LDA on r²SCAN+rVV10 geometries gives an unsupported (0001) nanosheet of 7 cation layers taken from the wurtzite polymorph of AlN (P6_3mc) (2×2 cell, 3 OH⁻ on the positive face and 3 H⁺ on the negative face, 1 Sc substituting Al per 33 Å² cell, dopants in the outermost cation layer of the negative face) (remark: not checked against measurements) a solution energy (taking up rock-salt ScN and giving off wurtzite AlN) of 1.504 eV per Sc.